Compound; Symmetry; System; Functional; Remark; Substitution energy [eV]
Nb3GaC; Cmcm, No. 63; Ti_Nb center (14-fold site), substitution level 1/18; r2SCAN+rVV10+SOC; doubtful: it includes the strain energy of another functional's geometry; -0.34
Mg3VRh4; R-3m, No. 166; Au_Rh center (next to 7 Mg, 6 Rh and 1 V), substitution level 1/16; OFR2; doubtful: it includes the strain energy of another functional's geometry; 0.12
BaYAgS2Se; Cmcm; As substituting for Se, 1 in 6; GGA-PBEsol; doubtful; 2.05
Sc4InAlN6; P3m1; Hg substituting for In, 1 in 4; PET-OMat-S (machine-learned potential); -; 3.02